Computed values

Al2Mo5W (space group No. 115)
functional: DFT (r2SCAN)
shear modulus G: 134 GPa
Young's modulus E: 338 GPa
Poisson's ratio ν: 0.27
D_calc: 9.82 g cm⁻³
modulus of hydrostatic compression: 241 GPa
elastic anisotropy (universal index): 0.18

Pt2RhZn (space group No. 123)
functional: DFT (r2SCAN)
shear modulus G: 81.8 GPa
Young's modulus E: 220 GPa
Poisson's ratio ν: 0.34
D_calc: 16.1 g cm⁻³
modulus of hydrostatic compression: 234 GPa
elastic anisotropy (universal index): 0.91

Al6Ge2Pd (space group No. 189)
functional: DFT (r2SCAN)
shear modulus G: 17.9 GPa
Young's modulus E: 50.3 GPa
Poisson's ratio ν: 0.41
D_calc: 4.57 g cm⁻³
modulus of hydrostatic compression: 87.5 GPa
elastic anisotropy (universal index): 3.8

BiSe6Sn3 (space group No. 11)
functional: r2SCAN+rVV10
shear modulus G: 14.4 GPa
Young's modulus E: 37.5 GPa
Poisson's ratio ν: 0.30
D_calc: 6.25 g cm⁻³
modulus of hydrostatic compression: 29.3 GPa
elastic anisotropy (universal index): 2.8

AuMgMnPd (space group No. 216)
functional: DFT (r2SCAN)
shear modulus G: 36.0 GPa
Young's modulus E: 97.7 GPa
Poisson's ratio ν: 0.36
D_calc: 9.86 g cm⁻³
modulus of hydrostatic compression: 114 GPa
elastic anisotropy (universal index): 4.9

BiSb2As (space group R3m)
functional: r2SCAN+rVV10
shear modulus G: 15.6 GPa
Young's modulus E: 40.0 GPa
Poisson's ratio ν: 0.28
D_calc: 7.11 g cm⁻³
modulus of hydrostatic compression: 27.1 GPa
elastic anisotropy (universal index): 1.4

Be4CdTe5 (space group No. 119)
functional: r2SCAN+rVV10
shear modulus G: 32.3 GPa
Young's modulus E: 81.5 GPa
Poisson's ratio ν: 0.26
D_calc: 5.31 g cm⁻³
modulus of hydrostatic compression: 56.5 GPa
elastic anisotropy (universal index): 0.31

H10MnN4O8S2 (space group No. 2)
functional: r2SCAN+U+rVV10
shear modulus G: 19.3 GPa
Young's modulus E: 50.3 GPa
Poisson's ratio ν: 0.30
D_calc: 2.39 g cm⁻³
modulus of hydrostatic compression: 40.2 GPa
elastic anisotropy (universal index): 1.7

AgAl2GaSc4 (space group No. 166)
functional: DFT (r2SCAN)
shear modulus G: 37.5 GPa
Young's modulus E: 97.8 GPa
Poisson's ratio ν: 0.30
D_calc: 4.39 g cm⁻³
modulus of hydrostatic compression: 83.1 GPa
elastic anisotropy (universal index): 5.0

MgAg2Zn9 (space group R-3m)
functional: DFT (r2SCAN)
shear modulus G: 51.4 GPa
Young's modulus E: 130 GPa
Poisson's ratio ν: 0.26
D_calc: 7.49 g cm⁻³
modulus of hydrostatic compression: 91.2 GPa
elastic anisotropy (universal index): 0.04

Ba3LaS6Sc (space group No. 167)
functional: r2SCAN+rVV10
shear modulus G: 32.7 GPa
Young's modulus E: 81.7 GPa
Poisson's ratio ν: 0.25
D_calc: 4.37 g cm⁻³
modulus of hydrostatic compression: 53.6 GPa
elastic anisotropy (universal index): 0.21

Bi2O9Se3 (space group No. 14)
functional: DFT (r2SCAN)
shear modulus G: 21.0 GPa
Young's modulus E: 50.7 GPa
Poisson's ratio ν: 0.21
D_calc: 6.07 g cm⁻³
modulus of hydrostatic compression: 27.7 GPa
elastic anisotropy (universal index): 1.4

C26H16N4O4 (space group No. 2)
functional: r2SCAN+rVV10
shear modulus G: 6.4 GPa
Young's modulus E: 17.0 GPa
Poisson's ratio ν: 0.33
D_calc: 1.62 g cm⁻³
modulus of hydrostatic compression: 15.3 GPa
elastic anisotropy (universal index): 4.6

SrAu6Ge (space group R-3m)
functional: DFT (r2SCAN)
shear modulus G: 10.3 GPa
Young's modulus E: 29.9 GPa
Poisson's ratio ν: 0.45
D_calc: 12.6 g cm⁻³
modulus of hydrostatic compression: 90.5 GPa
elastic anisotropy (universal index): 36

AsCuZn (space group No. 186)
functional: DFT (r2SCAN)
shear modulus G: 31.5 GPa
Young's modulus E: 83.8 GPa
Poisson's ratio ν: 0.33
D_calc: 6.36 g cm⁻³
modulus of hydrostatic compression: 77.4 GPa
elastic anisotropy (universal index): 0.96

Al3CuHfIr2Zr2 (space group No. 38)
functional: DFT (r2SCAN)
shear modulus G: 75.5 GPa
Young's modulus E: 196 GPa
Poisson's ratio ν: 0.30
D_calc: 9.69 g cm⁻³
modulus of hydrostatic compression: 164 GPa
elastic anisotropy (universal index): 1.2

NbZnZr2 (space group No. 123)
functional: DFT (r2SCAN)
shear modulus G: 31.6 GPa
Young's modulus E: 86.5 GPa
Poisson's ratio ν: 0.37
D_calc: 7.30 g cm⁻³
modulus of hydrostatic compression: 109 GPa
elastic anisotropy (universal index): 3.6

AsCaIn (space group No. 129)
functional: r2SCAN+rVV10
shear modulus G: 24.9 GPa
Young's modulus E: 62.3 GPa
Poisson's ratio ν: 0.25
D_calc: 4.75 g cm⁻³
modulus of hydrostatic compression: 41.9 GPa
elastic anisotropy (universal index): 0.79

Al3Cs2F12Li (space group No. 166)
functional: DFT (r2SCAN)
shear modulus G: 34.1 GPa
Young's modulus E: 85.6 GPa
Poisson's ratio ν: 0.26
D_calc: 3.93 g cm⁻³
modulus of hydrostatic compression: 56.2 GPa
elastic anisotropy (universal index): 0.85

MnGaB (space group Cmmm)
functional: DFT (r2SCAN)
shear modulus G: 92.4 GPa
Young's modulus E: 222 GPa
Poisson's ratio ν: 0.20
D_calc: 6.43 g cm⁻³
modulus of hydrostatic compression: 122 GPa
elastic anisotropy (universal index): 0.28

LaO6TeTi (space group No. 149)
functional: DFT (r2SCAN)
shear modulus G: 52.3 GPa
Young's modulus E: 139 GPa
Poisson's ratio ν: 0.33
D_calc: 5.44 g cm⁻³
modulus of hydrostatic compression: 129 GPa
elastic anisotropy (universal index): 0.98

Cs3SbBr6 (space group P42/m)
functional: r2SCAN+rVV10
shear modulus G: 8.1 GPa
Young's modulus E: 20.9 GPa
Poisson's ratio ν: 0.29
D_calc: 4.40 g cm⁻³
modulus of hydrostatic compression: 16.3 GPa
elastic anisotropy (universal index): 0.13

C28H28Cl2Sn2 (space group No. 2)
functional: r2SCAN+rVV10
shear modulus G: 3.6 GPa
Young's modulus E: 9.5 GPa
Poisson's ratio ν: 0.34
D_calc: 1.75 g cm⁻³
modulus of hydrostatic compression: 8.6 GPa
elastic anisotropy (universal index): 6.7

Cu2GeMnS2Te2 (space group No. 5)
functional: DFT (r2SCAN)
shear modulus G: 25.1 GPa
Young's modulus E: 66.4 GPa
Poisson's ratio ν: 0.32
D_calc: 5.16 g cm⁻³
modulus of hydrostatic compression: 62.4 GPa
elastic anisotropy (universal index): 0.83

AlNScZr2 (space group No. 123)
functional: DFT (r2SCAN)
shear modulus G: 53.6 GPa
Young's modulus E: 142 GPa
Poisson's ratio ν: 0.33
D_calc: 5.13 g cm⁻³
modulus of hydrostatic compression: 140 GPa
elastic anisotropy (universal index): 1.3

C2H4AgN3S2 (space group P21/c)
functional: r2SCAN+rVV10
shear modulus G: 6.6 GPa
Young's modulus E: 17.8 GPa
Poisson's ratio ν: 0.35
D_calc: 2.67 g cm⁻³
modulus of hydrostatic compression: 18.3 GPa
elastic anisotropy (universal index): 6.2

Ba3Ga4O9 (space group No. 2)
functional: DFT (r2SCAN)
shear modulus G: 27.0 GPa
Young's modulus E: 72.5 GPa
Poisson's ratio ν: 0.34
D_calc: 5.17 g cm⁻³
modulus of hydrostatic compression: 75.1 GPa
elastic anisotropy (universal index): 0.77

ScZrFeCo (space group F-43m)
functional: DFT (r2SCAN)
shear modulus G: 66.4 GPa
Young's modulus E: 167 GPa
Poisson's ratio ν: 0.25
D_calc: 6.58 g cm⁻³
modulus of hydrostatic compression: 113 GPa
elastic anisotropy (universal index): 0.25

FeGa3Ge2Y3 (space group No. 189)
functional: DFT (r2SCAN)
shear modulus G: 60.4 GPa
Young's modulus E: 147 GPa
Poisson's ratio ν: 0.22
D_calc: 6.43 g cm⁻³
modulus of hydrostatic compression: 85.2 GPa
elastic anisotropy (universal index): 0.39

Sr2Rh2GeSi (space group P4mm)
functional: r2SCAN+rVV10
shear modulus G: 31.4 GPa
Young's modulus E: 74.4 GPa
Poisson's ratio ν: 0.19
D_calc: 5.45 g cm⁻³
modulus of hydrostatic compression: 27.1 GPa
elastic anisotropy (universal index): 3.3

Cu3Mg2Sc2 (space group No. 166)
functional: DFT (r2SCAN)
shear modulus G: 30.7 GPa
Young's modulus E: 80.2 GPa
Poisson's ratio ν: 0.31
D_calc: 4.41 g cm⁻³
modulus of hydrostatic compression: 69.1 GPa
elastic anisotropy (universal index): 0.46

CoSiTi (space group No. 189)
functional: DFT (r2SCAN)
shear modulus G: 100 GPa
Young's modulus E: 254 GPa
Poisson's ratio ν: 0.27
D_calc: 5.81 g cm⁻³
modulus of hydrostatic compression: 181 GPa
elastic anisotropy (universal index): 0.89